Computed values

Calculations on orthorhombic Ta3WMo2 (Amm2) (uniaxial strain ε = -2.25% along [010]) with DFT (r2SCAN) yield a mean density of states in a window of roughly ±0.2 eV centred on E_F of 0.705 states/eV per atom, an E_strained − E_unstrained of 6.066 meV per atom and a σ_uniaxial (tensile > 0) of -4.408 GPa. With PBE+D3(BJ), we obtain for orthorhombic CuBiSe2 (Pmmn) ((010)-plane biaxial strain: +0.8%) a mean density of states in a window of roughly ±0.2 eV centred on E_F of 0.228 states/eV per atom and an E_strained − E_unstrained of 0.674 meV per atom. With r2SCAN+rVV10, we obtain for tetragonal WVSi4 (P4/mmm) a mean density of states in a window of roughly ±0.2 eV centred on E_F of 0.284 states/eV per atom. Calculations on trigonal VSnSe4 (P3m1) with r2SCAN+rVV10 yield a mean density of states in a window of roughly ±0.2 eV centred on E_F of 0.431 states/eV per atom, an electron spin polarization in an energy window around E_F of 71.66 % and a largest on-site spin moment of 1.505 μ_B.